Formula & Symmetry & System & Functional & Result \\
\hline
BaH4P2O8 & Pccn & neutral H vacancy (site 2 of 2), 60-atom cell & r2SCAN & total magnetization of the cell 1 Bohr magnetons; maximum atom-resolved spin moment 0.496 Bohr magnetons \\
ZrNb$_{5}$C$_{5}$ & P-1, #2 & - & HSEsol & DOS within ~0.4 eV of E$_{F}$ 0.294 states/eV per atom \\